the aqueous cleavage of the Si-O bond of SiF2-O in the ring SiF2O(SiH2O)3 (a cluster model of SiO2) by water (neat H₂O, associative path, 3 added explicit H₂O) was studied in ωB97M-V/SMD//B3LYP-D4 (remark: this method missed its lab check), where its Gibbs energy ΔG of the post-reactive complex relative to the reactants at infinite separation (25 °C) equals 23.9 kJ mol⁻¹.